Formula  Symmetry  System  Theory  Remark  Result  lab value
Ca3MnBi2O9  P-3m1, No. 164  -  PBEsol  -  density of states within about 0.4 eV of the Fermi energy 0.091 states/eV per atom; electron spin polarization in an energy window around E_F 8.52 %; maximum site-projected spin moment 2.659 Bohr magnetons  -
MnCo  P4/mmm  -  SevenNet-0 (machine-learned potential)  not the ground state  ΔE_f -0.02 eV per atom  -
orthorhombic calcium zirconium trioxide  -  -  optB88-vdW  -  calculated E_g^dir 4.118 eV  -
PtGeS  Pca21, No. 29  -  HSE06  -  calculated bandgap energy 1.36 eV  -
InBiS2  R-3m  -  WC  -  elastic constant C33 215.6 GPa; elastic constant C44 4.94 GPa; VRH Poisson's ratio 0.372  -
Ti4InGeN2  P-6m2, No. 187  -  PET-MAD-S 1.6 (machine-learned potential)  -  K_0 144 GPa  -
Fe3Pt2Pd3  P-4m2, No. 115  -  SevenNet-l3i5 (machine-learned potential)  -  lowest Γ-point phonon frequency excluding acoustic modes (imaginary reported as negative) 62.13 cm⁻¹  -
SnZnSi2O6  R3, No. 146  -  r2SCAN+rVV10  -  cell volume per atom 12.6 A^3/atom  -
ZrPtS4  P2/m, No. 10  uniaxial strain ε = +0.5% along [001]  HSE06+D3  -  cell volume per atom 21.0 A^3/atom  -
KO3I  P21/m, No. 11  -  PBEsol  -  mass density 3.764 g/cc; nearest-neighbor distance averaged over all atoms 2.020 Å; unit-cell edge length a 4.306 Å; length of lattice vector b 6.375 Å; lattice parameter c 7.189 Å; lattice angle β of the conventional cell 106.9 degrees  density 3.89 g/cm³ (monoclinic)
SrVS3  Pm-3m, No. 221  lattice fixed to that of SrSiS3  PBEsol  -  net magnetization 0.03 μB/atom  -
C4Br2F6Te  C2/c, No. 15  -  vdW-DF2  -  calculated bandgap energy 2.72 eV  -